Calculated properties

Calculations on HCOOH(ads) → COOH(ads) + H(ads) on Rh(211) at a Cl precoverage of 5.6 nm⁻² (in-plane cell area 1.07 nm²) with RPBE//rev-vdW-DF2 (remark: the barrier may be too high, as the path starts above the reactants' lowest state; any barrier to entering the layer is left out) yield a transition-state energy referenced to the vapour-phase reactant of 0.98 eV.

With rev-vdW-DF2, we obtain for the reaction chd* → cyclo[CH2CHCHCHCHCH]* + H* on Ru(0001) precovered with 0.6 cymene per nm² (1.59 nm² cell, chd: 1,3-cyclohexadiene, cymene: p-cymene) (remark: this method missed its lab check on clean surfaces' barriers; any barrier to entering the layer is left out; the top lies below the separated reactants or products) a transition-state energy referenced to the vapour-phase reactant of -2.21 eV.

Calculations on the reaction HCOOH* → COOH* + H* on Ir(211) precovered with 1.6 (Cp) per nm² (1.82 nm² cell) with r2SCAN+rVV10//rev-vdW-DF2 (remark: the same calculation in rev-vdW-DF2 missed its lab check on clean surfaces' barriers; any barrier to entering the layer is left out) yield a transition-state energy referenced to the vapour-phase reactant of -1.17 eV.

Calculations on Mo(PF₃)₆(ads) → Mo(PF₃)₅(ads) + PF₃(ads) on H-covered Mo(110), initial H coverage 4.6 atoms nm⁻² (in-plane cell area 1.75 nm²) with rev-vdW-DF2 (remark: this method missed its lab check on clean surfaces' barriers; any barrier to entering the layer is left out; only an estimate, as no saddle converged) yield a transition-state energy referenced to the vapour-phase reactant of -0.41 eV.

Calculations on the reaction SiHCl3* → SiCl3* + H* on Ni/Si-terminated NiSi(010) (axes b < a < c) with RPBE//rev-vdW-DF2 (remark: the top lies below the separated reactants or products) yield a transition-state energy referenced to the vapour-phase reactant of 0.12 eV.

Calculations on decomposition of Co(CH₂CHCH₂)(CO)₃* to Co(CH₂CHCH)(CO)₃* + H* on Co/Si-terminated CoSi(100) preloaded with 15.4 H/nm² (in-plane cell area 1.56 nm²) with RPBE//rev-vdW-DF2 yield a transition-state energy referenced to the vapour-phase reactant of 1.83 eV and a TS energy shift, covered minus clean surface, gas-referenced of 1.72 eV.

With RPBE//rev-vdW-DF2, we obtain for bond scission in SiH₃N(C(CH₃)(NCH(CH₃)₂))(CH(CH₃)₂)* giving iPr-amd* + SiH₃* on CoSi₂(110) with mixed Co/Si termination (iPr-amd: N,N'-diisopropylacetamidinate) (remark: the path may rise further; it probably has a faster way to split; only an estimate, as no saddle converged) a transition-state energy referenced to the vapour-phase reactant of 1.52 eV.

With rev-vdW-DF2, we obtain for chlorine transfer to the surface (Ti(CH₃)Cl₃* → Ti(CH₃)Cl₂* + Cl*) on Si-terminated C54-TiSi₂(111) with an initial I adatom density of 5.9 nm⁻² (in-plane cell area 1.36 nm²) (remark: this method missed its lab check on clean surfaces' barriers; the layer has a lower arrangement that the search missed; any barrier to entering the layer is left out) a transition-state energy referenced to the vapour-phase reactant of -0.08 eV.

With RPBE//rev-vdW-DF2, we obtain for the reaction ScCp2Cl* → ScCpCl* + (Cp)* on Al/Sc-terminated Al3Sc(111) precovered with 6.9 CH3 per nm² (in-plane cell area 2.03 nm²) (remark: the barrier may be far too high, as the path may not begin at the reactant's lowest pose; DFT didn't follow the whole path) a transition-state energy referenced to the vapour-phase reactant of 3.31 eV.

Calculations on the reaction SiH4* → SiH3* + H* on Si-terminated IrSi(011) (axes b < a < c) precovered with 8.9 Cl per nm² (1.57 nm² cell) with rev-vdW-DF2 (remark: this method missed its lab check on clean surfaces' barriers; any barrier to entering the layer is left out) yield a transition-state energy referenced to the vapour-phase reactant of 0.17 eV.

Calculations on the conversion of the adsorbed copper complex Cu(dmap)2 into Cu(CH₃N(CH₃)CH₂C(CH₃)O)(dmap)* + H* on Al-terminated θ-CuAl₂(001) bearing 5.5 C₂H₅ per nm² (1.83 nm² cell, dmap: 1-dimethylamino-2-propoxide) with RPBE//rev-vdW-DF2 (remark: the surface itself rearranges; the layer rearranges into a higher form than its reference, and a lower one may exist) yield a transition-state energy referenced to the vapour-phase reactant of 5.23 eV.

Calculations on the reaction Ru(chd)(CO)3* → Ru(chd)(CO)2* + CO* on Al-terminated RuAl(100) precovered with 14.9 Al per nm² (1.61 nm² cell, chd: 1,3-cyclohexadiene) with rev-vdW-DF2 (remark: this method missed its lab check on clean surfaces' barriers; the saddle has no imaginary mode on a rigid slab; the layer is metastable) yield a transition-state energy referenced to the vapour-phase reactant of -0.97 eV.